First-principles data

compound, symmetry, system, functional, E_surf [J/m2]
(201)-oriented orthorhombic Er3Cu3AlSi2 surface, "Cmc21, no. 36", -, DFT-r2SCAN, 1.5
(10-1)-oriented monoclinic AgMg26Se26At surface, "Cm, no. 8", -, DFT-r2SCAN, 0.5
Cu3TaTe4, P-43m, (110) surface, r2SCAN+rVV10, 0.7
B6AsP5, P31m, (11-20) surface, DFT-r2SCAN, 1.5
Zr3Ni, Cmcm, "(170) surface, no spin", DFT-r2SCAN, 1.6
ScTi2N2, Immm, (001) surface, DFT-r2SCAN, 2.1
(211)-oriented chalcopyrite LiInSe2 surface, "I-42d, no. 122", -, DFT-r2SCAN, 0.6
(110)-oriented tetragonal Nb5Se4 surface, "I4/m, no. 87", -, DFT-r2SCAN, 0.6